DFT results

CuPd5Fe2 (space group I4/mmm, no. 139)
functional: r2SCAN
mean net atomic charge of Fe from Bader analysis: 0.82 e
mean net atomic charge of Pd from Bader analysis: -0.35 e
mean net atomic charge of Cu from Bader analysis: 0.13 e

Co5Y2Si4 (space group Fmmm, no. 69)
functional: r2SCAN
mean net atomic charge of Y from Bader analysis: 1.74 e
mean net atomic charge of Co from Bader analysis: -0.79 e
mean net atomic charge of Si from Bader analysis: 0.12 e

C7H9NO6S (space group P-1)
functional: r2SCAN+rVV10
mean net atomic charge of C from Bader analysis: 0.27 e
mean net atomic charge of H from Bader analysis: 0.37 e
mean net atomic charge of O from Bader analysis: -1.34 e
mean net atomic charge of N from Bader analysis: -1.20 e
mean net atomic charge of S from Bader analysis: 4.05 e

Y3Mg3IrZn2 (space group P-62m)
functional: r2SCAN
mean net atomic charge of Y from Bader analysis: 1.53 e
mean net atomic charge of Mg from Bader analysis: 1.35 e
mean net atomic charge of Ir from Bader analysis: -4.02 e
mean net atomic charge of Zn from Bader analysis: -2.31 e